Formula  Symmetry  System  experiment  Theory  Remark  Result
trigonal barium tantalum gallium silicate  P321  at 600 kelvin  -  r2SCAN  -  lattice thermal conductivity (kL) 1.7 W/(m·K); isotopically pure lattice thermal conductivity 1.7 W/(m·K); κ_lat (grain size 100 nm) 1.4 W/(m·K); lattice contribution to the thermal diffusivity 0.64 mm²/s; volumetric heat capacity at constant volume 2.64 MJ/(m³ K); heat-capacity-weighted phonon–phonon linewidth in per cent of frequency 5.3
ZnSe  R3m  at 300 K  ZnSe (cubic, F-43m): thermal conductivity 18 W/(m K) (single crystal); ZnSe (sphalerite, F-43m): thermal conductivity 19 W/(m K)  r2SCAN  -  phononic part of the thermal conductivity for heat flow along the crystallographic a axis 16 W/(m·K); phonon thermal conductivity along b 16 W/(m·K); phonon thermal conductivity parallel to c 14 W/(m·K)
rhombohedral FeMg2O6Sb  R3  at 600 kelvin  -  r²SCAN+U  -  lattice thermal conductivity (kL) 5.6 W/(m·K); isotopically pure lattice thermal conductivity 5.6 W/(m·K); κ_lat (grain size 100 nm) 4.1 W/(m·K); lattice contribution to the thermal diffusivity 1.6 mm²/s; volumetric heat capacity at constant volume 3.60 MJ/(m³ K); heat-capacity-weighted phonon–phonon linewidth in per cent of frequency 2.8
trigonal BiIrO6Sc  P-31c  at 600 kelvin  -  r2SCAN  -  phononic part of the thermal conductivity for heat flow along the crystallographic a axis 1.4 W/(m·K); phonon thermal conductivity along b 1.4 W/(m·K); phonon thermal conductivity parallel to c 1.3 W/(m·K)
orthorhombic N2OSrW  Pca2_1  at 600 kelvin  -  r2SCAN  -  phononic part of the thermal conductivity for heat flow along the crystallographic a axis 3.6 W/(m·K); phonon thermal conductivity along b 3.4 W/(m·K); phonon thermal conductivity parallel to c 2.9 W/(m·K)
rhombohedral MnS6Sc2Zr  R3  at 300 kelvin  -  r2SCAN  -  lattice thermal conductivity (kL) 2.8 W/(m·K); isotopically pure lattice thermal conductivity 2.8 W/(m·K); κ_lat (grain size 100 nm) 2.0 W/(m·K); lattice contribution to the thermal diffusivity 1.5 mm²/s; volumetric heat capacity at constant volume 1.80 MJ/(m³ K); heat-capacity-weighted phonon–phonon linewidth in per cent of frequency 2.8
monoclinic Fe5O8  C2/m  at 600 kelvin  -  r²SCAN+U  -  lattice thermal conductivity (kL) 3.4 W/(m·K); isotopically pure lattice thermal conductivity 3.4 W/(m·K); κ_lat (grain size 100 nm) 2.9 W/(m·K); lattice contribution to the thermal diffusivity 0.95 mm²/s; volumetric heat capacity at constant volume 3.56 MJ/(m³ K); heat-capacity-weighted phonon–phonon linewidth in per cent of frequency 5.6
Heusler Co2FeGe  Fm-3m  at 600 K  -  r2SCAN  metallic, and in good metals electrons carry most of the heat; the lattice part leaves out scattering by electrons, so may be too high  lattice thermal conductivity (kL) 13 W/(m·K); isotopically pure lattice thermal conductivity 13 W/(m·K); κ_lat (grain size 100 nm) 11 W/(m·K); lattice contribution to the thermal diffusivity 3.7 mm²/s; volumetric heat capacity at constant volume 3.49 MJ/(m³ K); heat-capacity-weighted phonon–phonon linewidth in per cent of frequency 1.1